DFT results

Calculations on NbON (niobium oxynitride) [P2₁/m, no. 11] with r2SCAN shifted to the HSE06 gap yield a calculated absorption onset energy minus bandgap of 0.25 eV, an absorption threshold for vertical transitions at α = 10 μm⁻¹ of 3.24 eV, a direct absorption coefficient at 589 nm of 0.00 per μm and a η_max of an ideal 0.5 μm thick solar cell (direct transitions only) of 7.7 %. Calculations on RuSbAs [P21/c] with r2SCAN shifted to the HSE06 gap yield a calculated absorption onset energy minus bandgap of 0.47 eV, an absorption threshold for vertical transitions at α = 10 μm⁻¹ of 1.47 eV, a direct absorption coefficient at 589 nm of 22 per μm and a η_max of an ideal 0.5 μm thick solar cell (direct transitions only) of 16.4 %. Calculations on LiMn(PO₄)₂ [P1̄, no. 2] with r2SCAN+U shifted to the HSE06 gap yield a calculated absorption onset energy minus bandgap of 0.11 eV, an absorption threshold for vertical transitions at α = 10 μm⁻¹ of 2.43 eV, a direct absorption coefficient at 589 nm of 0.00 per μm and a η_max of an ideal 0.5 μm thick solar cell (direct transitions only) of 15.1 %. Calculations on BaInBi [P3m1, no. 156] with r2SCAN shifted to the HSE06 gap + spin-orbit coupling yield a calculated absorption onset energy minus bandgap of 0.03 eV, an absorption threshold for vertical transitions at α = 10 μm⁻¹ of 0.81 eV, a direct absorption coefficient at 589 nm of 48 per μm and a η_max of an ideal 0.5 μm thick solar cell (direct transitions only) of 6.9 %. With r2SCAN+rVV10 shifted to the HSE06 gap, we obtain for Rb₂K₂OAt₂ [I4/mmm, no. 139] a calculated absorption onset energy minus bandgap of 0.20 eV, an absorption threshold for vertical transitions at α = 10 μm⁻¹ of 4.60 eV, a direct absorption coefficient at 589 nm of 0.50 per μm and a η_max of an ideal 0.5 μm thick solar cell (direct transitions only) of 15.5 %. Calculations on TlRe3S4Cl2 [P-1] with r2SCAN+rVV10 shifted to the HSE06 gap yield a calculated absorption onset energy minus bandgap of 0.27 eV, an absorption threshold for vertical transitions at α = 10 μm⁻¹ of 2.98 eV, a direct absorption coefficient at 589 nm of 0.00 per μm and a η_max of an ideal 0.5 μm thick solar cell (direct transitions only) of 8.0 %. With r2SCAN+rVV10 shifted to the HSE06 gap, we obtain for BaIn₂ThTe₄ [P2/m, no. 10] a calculated absorption onset energy minus bandgap of 0.90 eV, an absorption threshold for vertical transitions at α = 10 μm⁻¹ of 1.97 eV, a direct absorption coefficient at 589 nm of 13 per μm and a η_max of an ideal 0.5 μm thick solar cell (direct transitions only) of 6.1 %. With r2SCAN+rVV10 shifted to the HSE06 gap, we obtain for Na4Dy3TmSe8 [R-3m] (remark: 4f levels left out) a calculated absorption onset energy minus bandgap of 0.96 eV, an absorption threshold for vertical transitions at α = 10 μm⁻¹ of 3.66 eV, a direct absorption coefficient at 589 nm of 0.00 per μm and a η_max of an ideal 0.5 μm thick solar cell (direct transitions only) of 0.9 %.